Compound & Symmetry & Theory & Centre of the filled Ni d states [eV] \\
\hline
As1 Ni1 Te1 & #198 & r2SCAN+rVV10 & -2.56 \\
Ni1 Si1 Te1 & #166 & r2SCAN+rVV10 & -3.22 \\
Al1 C1 Ni3 & #221 & r²SCAN & -2.51 \\
Ge1 Ni3 P2 & #36 & r²SCAN & -2.95 \\